DFT results

[HSE06 on r²SCAN geometries] amorphous In-Ga oxide (In:Ga = 3:1), In atom (bonded to 6 O and 1 H; to 6 O without the defect; 2.00 Å from the defect) at interstitial H (charge -1; as H on metal; nearest metals In at 1.8 Å, In at 2.0 Å, Ga at 2.8 Å, In at 3.0 Å and Ga at 3.1 Å) (remark: such values missed their lab check, which had only other elements; a learned potential made the glass; usually not the lowest form at this charge): nuclear quadrupole interaction constant C_Q(¹¹⁵In) = -262 MHz